DFT results

## α-cristobalite SiO2(101) with 4.9 single silanols per nm², reaction BuSH → SBu* + H* (by S-H scission, opening one of the surface's Si-O bonds; BuSH = butanethiol), 1.63 nm² cell
HSE06-D3(BJ)//r²SCAN+rVV10 results
remark: not checked against measurements
ΔE_rxn (separated reactants → adsorbed products): 0.88 eV

## the reaction CH3N* → CH2N* + H* on Mo(111)
RPBE//rev-vdW-DF2 results
remark: not checked against measurements
ΔE_rxn (species adsorbed separately): -0.22 eV

## decomposition of surface-bound CH2C(C)CH2O to surface-bound CH2C(C)CHO and hydrogen adatom on Ru(10-15)
r²SCAN+rVV10//rev-vdW-DF2 results
remark: not checked against measurements
ΔE_rxn (species adsorbed separately): -0.38 eV

## decomposition of surface-bound CH3CH to surface-bound CH3C and hydrogen adatom on Cu(111)
RPBE//rev-vdW-DF2 results
remark: not checked against measurements
ΔE_rxn (species adsorbed separately): 0.18 eV